{"formula": "Na3Co(CO3)(PO4)", "sg": "P21", "xc": "r2SCAN+U", "average atomic basin volume of sodium from Bader analysis [Å3]": 8.4, "average atomic basin volume of cobalt from Bader analysis [Å3]": 9.8, "average atomic basin volume of carbon from Bader analysis [Å3]": 3.5, "average atomic basin volume of phosphorus from Bader analysis [Å3]": 2.8, "average atomic basin volume of oxygen from Bader analysis [Å3]": 15.5}
{"formula": "LiSrSbS3", "sg": "P21/c", "xc": "r2SCAN", "average atomic basin volume of lithium from Bader analysis [Å3]": 4.2, "average atomic basin volume of strontium from Bader analysis [Å3]": 19.1, "average atomic basin volume of antimony from Bader analysis [Å3]": 24.5, "average atomic basin volume of sulfur from Bader analysis [Å3]": 33.5}
{"formula": "Zr2FePdBi2", "sg": "I-42d", "xc": "r2SCAN", "average atomic basin volume of zirconium from Bader analysis [Å3]": 16.0, "average atomic basin volume of iron from Bader analysis [Å3]": 16.8, "average atomic basin volume of palladium from Bader analysis [Å3]": 22.0, "average atomic basin volume of bismuth from Bader analysis [Å3]": 28.2}
{"formula": "K2PaTe3", "sg": "C2/m", "xc": "r2SCAN+rVV10", "average atomic basin volume of potassium from Bader analysis [Å3]": 22.4, "average atomic basin volume of protactinium from Bader analysis [Å3]": 23.9, "average atomic basin volume of tellurium from Bader analysis [Å3]": 52.6}
{"formula": "BaAl2(CO3)2(OH)4·3H2O", "sg": "P-1", "xc": "r2SCAN+rVV10", "average atomic basin volume of barium from Bader analysis [Å3]": 23.9, "average atomic basin volume of aluminum from Bader analysis [Å3]": 3.1, "average atomic basin volume of hydrogen from Bader analysis [Å3]": 1.7, "average atomic basin volume of carbon from Bader analysis [Å3]": 3.0, "average atomic basin volume of oxygen from Bader analysis [Å3]": 14.8}
{"formula": "Ba4Pd4In", "sg": "P42/n", "xc": "r2SCAN", "average atomic basin volume of barium from Bader analysis [Å3]": 30.6, "average atomic basin volume of palladium from Bader analysis [Å3]": 32.9, "average atomic basin volume of indium from Bader analysis [Å3]": 26.2}
{"formula": "Fe4Ni5Zn", "sg": "Pmmm", "xc": "r2SCAN", "average atomic basin volume of iron from Bader analysis [Å3]": 10.7, "average atomic basin volume of nickel from Bader analysis [Å3]": 11.8, "average atomic basin volume of zinc from Bader analysis [Å3]": 11.2}
{"formula": "Ti3MoGa2C2", "sg": "P3m1", "xc": "r2SCAN", "average atomic basin volume of titanium from Bader analysis [Å3]": 9.6, "average atomic basin volume of molybdenum from Bader analysis [Å3]": 14.2, "average atomic basin volume of gallium from Bader analysis [Å3]": 20.4, "average atomic basin volume of carbon from Bader analysis [Å3]": 11.9}